When zirconium monosulfide (ZrS) (P4/nmm) is calculated with r2SCAN, the average Zr vibrational frequency ωav is 138 cm^-1 and the average S vibrational frequency ωav is 260 cm^-1.

We ran r²SCAN+rVV10 on Ba2MgSbAs (Cmc2_1) (at 600 K) and found that its lattice thermal conductivity is 0.71 W m⁻¹ K⁻¹, its isotopically pure κph is 0.71 W m⁻¹ K⁻¹, its κ_lat (grain size 100 nm) is 0.58 W m⁻¹ K⁻¹, its lattice thermal diffusivity (D_lat) is 0.60 mm²/s, its isochoric volumetric heat capacity is 1.18 MJ/(m³ K) and its mode-heat-capacity-weighted average anharmonic linewidth as a percentage of frequency is 6.1.

We ran r2SCAN on monostrontium ruthenate (SrRuO3) (Cm) (remark: has imaginary modes) and found that its largest imaginary phonon frequency is -40 cm^-1.

We ran r2SCAN on SrGaTaO5 (C2/c) (at 600 K) and found that its 100 × F_cubic/F_harmonic at classical thermal displacements is 22, its four-phonon share of heat-carrying phonon scattering in per cent is 15 and its coherences' conductivity κC as a percentage of total lattice thermal conductivity is 27.